Computed values

orthorhombic AsCu$_{12}$S$_{16}$Sb$_{3}$ (#38) by DFT-r2SCAN => elastic tensor component C$_{11}$ 127 GPa, elastic tensor component C$_{12}$ 41.5 GPa, elastic tensor component C$_{13}$ 65.4 GPa, elastic tensor component C$_{22}$ 126 GPa, elastic tensor component C$_{23}$ 64.8 GPa, elastic tensor component C$_{33}$ 103 GPa